When the reaction O-H* + HfCl4 → O-HfCl3* + HCl at a full inhibitor layer of bis(dimethylamino)dimethylsilane (bound by SiMe2(NMe2)2 + H* → SiC4H12N* + C2H7N; 2.1 per nm²) on amorphous SiO2 with 4.1 OH/nm² (1.45 nm² supercell) is calculated with ωB97M-V//r2SCAN+rVV10 (remark: not checked against measurements; one patch of a glass that a learned potential made; the slab has a lower form; the top may be a constrained point on the way into the layer), the apparent barrier (transition state vs. separated reactants) is -0.77 eV and the E_TS(inhibited) − E_TS(uninhibited), each at its best site is -0.06 eV.